Calculations on the (011) KU2Se6 surface (space group Immm) (terminated by Se over U) with r²SCAN+rVV10 yield a moment within spheres of topmost atoms (U) of 1.61 μB. With HSE06, we obtain for a complex of N replacing O and antisite Zn on the Ga sublattice in indium gallium zinc oxide (InGaZnO4) (space group P2/m) (an ordered alloy) (remark: the host may rearrange around N_O–Zn_Ga(+2)) a transition level above valence band (+2/-1) of 1.55 eV and a transition level below conduction band (+2/-1) of 1.43 eV. With r²SCAN+rVV10 on a learned potential's paths, we obtain for K migration by the vacancy mechanism in K2RuONI5 (space group Pnma) (charge: 1, path: the easiest that leads in all three directions) a migration barrier in all three directions of 1.20 eV. With HSE06, we obtain for Hf on Zr's site next to Nb on Zr's site in monoclinic ZrO2 (space group P21/c) a net spin moment (charge +1) of 0 μB, a net spin moment (charge 0) of 1 μB and a net spin moment (charge -1) of 2 μB. Calculations on antisite Cu on the Al sublattice in AgCuAl2O4 (space group P-6m2) with HSE06 (remark: further charges may be stable) yield a transition level above valence band (0/-1) of 0.48 eV and a transition level below conduction band (0/-1) of 1.86 eV. Calculations on K replacing Ba in rhombohedral barium titanium oxide with DD-RSH-CAM yield a zero phonon line (electron capture at charge 0) of 3.89 eV, a relaxation energy (electron capture at charge 0) of 1.29 eV, a mean phonon energy (electron capture at charge 0) of 55 meV, a lower bound on the Huang Rhys factor (electron capture at charge 0) of 23.5, a classical barrier to nonradiative capture (electron capture at charge 0) of 1.32 eV and an emission peak if radiative (electron capture at charge 0) of 2.61 eV. Calculations on silicon(IV) sulfide (SiS2) (space group P-3m1) with r²SCAN+rVV10 yield a layer thickness between outermost nuclei of 2.62 Å, a layer strain when freed of 0.0 %, a layer spacing in the crystal of 5.89 Å and a shortest contact between layers of 3.78 Å. Calculations on Ru replacing In in cubic indium(III) phosphide (space group F-43m) with r²SCAN+rVV10 with HSE06 band edges yield a transition level above valence band (+1/0) of 0.79 eV, a transition level below conduction band (+1/0) of 0.63 eV, a transition level above valence band (0/-1) of 1.28 eV and a transition level below conduction band (0/-1) of 0.14 eV. With r²SCAN, we obtain for the (10-10) AgZnScF6 surface (space group P-31c) (terminated by Zn (out of ZnSc) over half a layer of F, half a layer of F, Sc (out of ZnSc) and Ag2F4) an empty surface states below conduction bottom of 0.39 eV and a tensile surface stress averaged over directions of -0.2 N/m. With r²SCAN with HSE06 band edges, we obtain for a H-site vacancy in LiCa2C3H (space group P4/mbm) a zero phonon line (hole capture at charge -1) of 1.35 eV, a relaxation energy (hole capture at charge -1) of 0.42 eV, a mean phonon energy (hole capture at charge -1) of 63 meV, a lower bound on the Huang Rhys factor (hole capture at charge -1) of 6.7, a classical barrier to nonradiative capture (hole capture at charge -1) of 0.51 eV and an emission peak if radiative (hole capture at charge -1) of 0.93 eV. Calculations on the (100) face of rynersonite (calcium metatantalate) (terminated by 2 O over Ca, from the bulk band edges) with r²SCAN yield an ionization energy of 7.63 eV. With r²SCAN, we obtain for the (0001) ψ-Au3In2 surface (terminated by In over Au) an outer atoms move out from slab middle (In) of 0.08 Å.